Calculated properties

According to HSE06 on r2SCAN geometries, an O atom (bonded to 2 In and 2 Zn; 2.75 Å from the defect) at an O vacancy with one H 2.2 Å away (charge -1; as H on metal; the missing O was bonded to 1 In, 1 Ga and 2 Zn; the metals nearest to the vacant site are Ga at 1.7 Å, Zn at 1.8 Å, Zn at 2.3 Å, In at 2.4 Å and Zn at 2.9 Å) in amorphous InGaZnO4 (cooled at 3 K/ps) (remark: such values missed their lab check; a learned potential made the glass; metals trap two of the electrons, and in HSE06 such forms are almost never as stable as charge +1; the sign means little, as η is near 1) has a ¹⁷O quadrupolar coupling constant C_Q of -2.00 MHz. According to r2SCAN ΔSCF on r2SCAN+rVV10 geometries, a surface Ta atom (bonded to 10 Ta, and to 2 O of the adsorbate; 0.1 Å above the adsorbate-free surface's top heavy atom; one of 2 alike) beside reacted O3 (split into 3 × O (on Ta)) on clean Ta(110) (adsorption density 0.81 nm⁻²) (remark: other products may be lower) has an EB(Ta 4f7/2) (EF = 0, calibrated to one experimental line) of 22.60 eV, a Ta 4f7/2 CLS relative to the substrate component of 1.03 eV, an initial-state component of the Ta 4f7/2 binding energy shift with respect to the substrate line of 1.09 eV and a Ta 4f7/2 core-level shift from the substrate line (final-state part only) of -0.06 eV. At the r²SCAN level, B-site Ni in cubic boron arsenide (charge state +1) (remark: rough, as its electronic state depends on the k-points) shows a Ni–As interatomic distance (2 closest As neighbours) of 2.18 Å, a stretching force constant between nickel and each of its 2 nearest arsenic atoms of 11.9 eV/Å², an interatomic distance r(Ni–As) to the 3rd through 4th closest As atoms of 2.24 Å and a Ni–As bond-stretching force constant k (3rd–4th closest As atoms) of 8.4 eV/Å². According to r2SCAN-D4//rev-vdW-DF2, solid Dy(hfac)3(C4H6N2)2 (C4H6N2 has SMILES Cn1ccnc1) (molecular crystal, C2/c, Z = 2 (primitive cell), ordered model of the disordered structure) (remark: the same calculation in rev-vdW-DF2 missed its lab check on differences between like compounds; melting and decomposition are ignored; this method overstates metal-organics' vapor pressures, on average over tenfold; the volume may be wrong, to judge by measurements; a very soft mode may overstate the entropy and pressure) has a decadic logarithm of the saturation pressure p_sat in Pa at 25 °C of -4.3, a decadic logarithm of the saturation pressure p_sat in Pa at 75 °C of -0.4, a decadic logarithm of the saturation pressure p_sat in Pa at 125 °C of 2.5, a decadic logarithm of the saturation pressure p_sat in Pa at 175 °C of 4.7 and a subl. temp. (VP = 1 mmHg) of 391 K. According to r2SCAN+rVV10, a Ge dangling bond (backed by two Ge and one O) near the interface of Al2O3 on Ge(001) (0.3 Å into the Ge from interface 2, the lower (001) face of Ge against Al2O3, total charge 0, reaction: Ge-H + HF → Ge-F + H2) (remark: one path at one site in one model; not checked against measurements) has an energy of the transition state with respect to a lone neutral passivated site and a free HF molecule of 1.21 eV and a ΔE(∞), reactants and products each at infinite separation of -0.14 eV. At the r2SCAN+rVV10 level, the ligand transfer F* + SnCl4 → Cl* + SnFCl3, which hands Cl to a top Hf atom (originally bonded to 5 F and 3 O) on fluorinated monoclinic HfO2(-111), with 18.3 F per nm² (1.31 nm² cell) (remark: this method missed its lab check on barriers; a higher saddle may lie on the way; a lower path may exist; a more strongly bound state lies off this path; the saddle may be that of another motion; the starting site has a lower form; the surface is metastable, as it has a lower form) shows an effective activation energy Ea,eff (largest uphill climb from any state to a later one, desorption included) of 1.30 eV. At the r²SCAN level, Hf-site Mg neighboring Hf-site W in ordered Hf0.5Zr0.5O2 [#7] (chemically ordered alloy, most stable configuration at every charge state) (remark: not checked against measurements) shows a (-/2-) charge transition level above the VBM of 3.17 eV, a rate of change with pressure of ET − EV for the (-1/-2) level of 15 meV/GPa and a pressure coefficient of the depth of the (-1/-2) charge transition level below the conduction band edge of -2 meV/GPa. At the r2SCAN-D4/SMD//B3LYP-D4 level, the In(OH)2(H2O)-NH2 + H2O2 reaction in water (In–N bond oxidation, cluster model of InN) (stepwise oxidation mechanism, 3 additional explicit waters, etchant concentration 1 mol/L) (remark: this method missed its lab check; includes the metal's uptake of water; the metal may hold too few waters) shows an activation free energy ΔG‡ from the isolated reactants to TS1 at 25 °C (H transfer with formation of the In-O bond) of -2.2 kJ/mol.